DFT results

At the rev-vdW-DF2 level, N2H4 on Ru(0001) + 3.1 Me-amd/nm² precoverage (1.59 nm² cell, Me-amd: N,N'-dimethylacetamidinate) shows a net adsorbate charge (Bader partitioning of the electron density) of 0.08 e, a change in work function due to adsorption of -0.03 eV and a highest harmonic vibrational frequency of the adsorbate of 3419 cm-1.
At the rev-vdW-DF2 level, CH3 adsorbed on Al-terminated Al3Ti(110) precovered with 8.6 CH3 per nm² (1.4 nm² cell) (remark: the surface itself rearranges; the layer rearranges into a lower form than its reference; an adsorbed state may be short-lived; the layer has a lower arrangement that the search missed; the layer is metastable) shows a net adsorbate charge (Bader partitioning of the electron density) of -0.67 e, a change in work function due to adsorption of 0.15 eV and a highest harmonic vibrational frequency of the adsorbate of 3038 cm-1.
According to rev-vdW-DF2, HCO* on I-precovered Mo(321), 5.4 I nm⁻² (1.11 nm² cell) has a net adsorbate charge (Bader partitioning of the electron density) of -1.14 e, a change in work function due to adsorption of 0.12 eV and a highest harmonic vibrational frequency of the adsorbate of 2948 cm-1.
At the rev-vdW-DF2 level, HCN on the Al/Co-terminated (110) surface of CoAl at an initial AlCl coverage of 3.3 nm⁻² (0.91 nm² cell) shows a net adsorbate charge (Bader partitioning of the electron density) of -1.36 e, a change in work function due to adsorption of -0.17 eV and a highest harmonic vibrational frequency of the adsorbate of 2976 cm-1.
According to rev-vdW-DF2, Cu(CF3C(O)CC(CF3)O)(hfac) adsorbed on Al/Cu-terminated η2-CuAl(001) (axes b < c < a) (hfac: hexafluoroacetylacetonate) (remark: some starts fell apart, so it may be short-lived) has a net adsorbate charge (Bader partitioning of the electron density) of -3.76 e, a ΔΦ_ads at an area of 1.48 nm² per adsorbate of 1.30 eV and a highest harmonic vibrational frequency of the adsorbate of 3100 cm-1.
At the rev-vdW-DF2 level, NiCp(NO) adsorbed on Al/Ni-terminated NiAl(110) precovered with 10.7 H per nm² (0.94 nm² cell) (remark: the layer rearranges into a higher form than its reference, and a lower one may exist) shows a net adsorbate charge (Bader partitioning of the electron density) of -1.66 e, a change in work function due to adsorption of -0.29 eV and a highest harmonic vibrational frequency of the adsorbate of 3158 cm-1.
At the rev-vdW-DF2 level, Rh(CH2CHCH2)3 adsorbed on Rh(111) with a precoverage of 1.9 CH2CHCH2 nm⁻² (1.57 nm² cell) shows a net adsorbate charge (Bader partitioning of the electron density) of -0.05 e and a change in work function due to adsorption of -0.52 eV.
According to rev-vdW-DF2, adsorbed Al(C2H5)3 on the Al-terminated γ-phase TiAl(110) slab with a preadsorbed Br coverage of 7.3 nm⁻² (1.37 nm² cell) (remark: the surface itself rearranges; the layer has a lower arrangement that the search missed; may include a further rebuilding of the surface) has a net adsorbate charge (Bader partitioning of the electron density) of 0.03 e, a change in work function due to adsorption of -0.62 eV and a highest harmonic vibrational frequency of the adsorbate of 3018 cm-1.
According to r2SCAN+rVV10, AsH3 on clean In0.5Ga0.5As(110) (coverage 0.69 per nm², intact) (remark: the alloy is an ordered stand-in) has a Bader net charge on the adsorbed molecule or its fragments of 0.12 e and an E_vac(after adsorption) − E_vac(before adsorption) of -0.42 eV.
At the r2SCAN+rVV10 level, atomic N adsorbed on InP(100)-(2×2), ending in P dimers with one H each (coverage 0.72 per nm²) (remark: at best metastable, as a reacted form is lower in r2SCAN+rVV10) shows a Bader net charge on the adsorbed molecule or its fragments of -1.75 e, an E_vac(after adsorption) − E_vac(before adsorption) of 0.03 eV and a magnitude of the net Hirshfeld spin moment on the adsorbate of 0.21 μB.
At the rev-vdW-DF2 level, Al(CH3CH(CH2)CH3)F adsorbed on Al-terminated D023-ZrAl3(110) shows a net adsorbate charge (Bader partitioning of the electron density) of -0.57 e, a ΔΦ_ads at an area of 1.47 nm² per adsorbate of -0.07 eV and a highest harmonic vibrational frequency of the adsorbate of 3005 cm-1.
According to rev-vdW-DF2, SiH2I2 adsorbed on the Si-terminated Mo3Si(110) surface pre-covered by 14.8 F nm⁻² (1.35 nm² cell) (remark: the surface itself rearranges; the layer rearranges into a lower form than its reference; an adsorbed state may be short-lived; it may split as it lands; may include a further rebuilding of the surface) has a net adsorbate charge (Bader partitioning of the electron density) of 0.06 e, a change in work function due to adsorption of 0.03 eV and a highest harmonic vibrational frequency of the adsorbate of 2200 cm-1.
According to r2SCAN+rVV10, Zr(NEtMe)4 adsorbed on a free monolayer of h-BN (coverage 0.74 per nm², intact) has a Bader net charge on the adsorbed molecule or its fragments of 0.00 e and an E_vac(after adsorption) − E_vac(before adsorption) of -0.02 eV.
According to rev-vdW-DF2, additional Ta atom adsorbed on the Al-terminated (110) surface of Al3Ta carrying 17.9 preadsorbed Ta per nm² (1.4 nm² cell) has a net adsorbate charge (Bader partitioning of the electron density) of -0.27 e, a change in work function due to adsorption of 0.05 eV and a highest harmonic vibrational frequency of the adsorbate of 136 cm-1.
At the rev-vdW-DF2 level, I(ads) on tetragonal WSi2(112) with Si termination and 14.5 F(ads) per nm² already present (1.24 nm² cell) (remark: the surface itself rearranges; the layer rearranges into a higher form than its reference, and a lower one may exist; an adsorbed state may be short-lived; the layer has a lower arrangement that the search missed; may include a further rebuilding of the surface) shows a net adsorbate charge (Bader partitioning of the electron density) of -0.33 e, a change in work function due to adsorption of -0.21 eV and a highest harmonic vibrational frequency of the adsorbate of 148 cm-1.
At the rev-vdW-DF2 level, SiH2I on PtSi(011) (axes b < a < c), Si termination, precovered with 15.8 Si per nm² (1.58 nm² cell) (remark: the surface itself rearranges; the layer rearranges into a lower form than its reference; the search may have missed a lower arrangement of the layer) shows a net adsorbate charge (Bader partitioning of the electron density) of -0.01 e, a change in work function due to adsorption of 0.14 eV and a highest harmonic vibrational frequency of the adsorbate of 2159 cm-1.